Simulation summary

DFT (PBEsol) predicts that In₂Ga₂PAs₃ [#216] has a formation energy per atom of -0.2 eV/atom. PET-OMat-S (machine-learned potential) predicts that Pt2VS6 [C2/m] (remark: doubtful: it includes the strain energy of another functional's geometry) has a formation energy per atom of -0.5 eV/atom. rMS-RPBEl predicts that GeSnSTe [#11] (remark: doubtful: it includes the strain energy of another functional's geometry) has a formation energy per atom of -0.1 eV/atom. MACE-MPA-0 (machine-learned potential) gives Cd₃N [#187] a formation energy per atom of 0.4 eV/atom. SevenNet-0 (machine-learned potential) predicts that Cs₆H₂ClF₃ [#8] has a formation energy per atom of -1.7 eV/atom. DFT (r2SCAN) gives Ru₂NiAl₂ [#107] a formation energy per atom of -0.5 eV/atom. DFT (r2SCAN) gives Ti5In [Cmmm] a formation energy per atom of -0.1 eV/atom. PBEsol+D3(BJ) gives ordered Sn₀.₂₅Si₀.₇₅Te₂ [#5] (remark: doubtful: it includes the strain energy of another functional's geometry) a formation energy per atom of 0.1 eV/atom. DFT-LDA predicts that Ag₂ZnBr₂I₂ [#1] has a formation energy per atom of -0.7 eV/atom. PET-OMat-S (machine-learned potential) gives SrNiPdSi [P-3m1] a formation energy per atom of -0.6 eV/atom. rev-vdW-DF2 predicts that AuGaSTe [P3m1] has a formation energy per atom of -0.1 eV/atom. DFT-LDA predicts that TiPt2Se6 [C2/m] (remark: doubtful: it includes the strain energy of another functional's geometry) has a formation energy per atom of -0.5 eV/atom. PET-OMAD-S (machine-learned potential) predicts that Sn₆Ge₃Si₅ [#160] has a formation energy per atom of 0.1 eV/atom. DFT (r2SCAN) predicts that Cr₂Ni₂AgAu₃ [#69] has a formation energy per atom of 0.1 eV/atom. DFT (PBEsol) gives Pt₂NiIrAl₆ [#156] a formation energy per atom of -0.8 eV/atom. LAK predicts that Pb₄SSe₂Te [#74] (Imma atomic arrangement with 62% mixed pairs) (remark: doubtful: it includes the strain energy of another functional's geometry) has a formation energy per atom of -0.6 eV/atom. DFT-LDA gives ordered Si₁.₅Ge₀.₅C [#21] (remark: doubtful: it includes the strain energy of another functional's geometry) a formation energy per atom of 0.2 eV/atom. MACE-MPA-0 (machine-learned potential) predicts that MgNi₂Al [#194] has a formation energy per atom of -0.4 eV/atom. PET-MAD-S 1.6 (machine-learned potential) predicts that In₂Au₄SbBi [#66] has a formation energy per atom of -0.1 eV/atom. DFT (r2SCAN) gives Pb₂Cd₂SnSe₅ [#166] (R-3m atomic arrangement with 25% mixed pairs) a formation energy per atom of -0.6 eV/atom. MS2 gives CsLiTlBi [#160] (remark: doubtful: it includes the strain energy of another functional's geometry) a formation energy per atom of -0.3 eV/atom. rMS-RPBEl gives Ti₃Co₄Ag [#156] (remark: doubtful: it includes the strain energy of another functional's geometry) a formation energy per atom of 0.2 eV/atom. DFT (r2SCAN) predicts that AgAlIBr₃ [#1] has a formation energy per atom of -1.1 eV/atom. DFT (PBEsol) gives Ti5PbSi2 [I4/mcm] a formation energy per atom of -0.6 eV/atom.